With r²SCAN, we obtain for Ti3CoIr2GaAl2 (Amm2) an incompressibility of 186 GPa.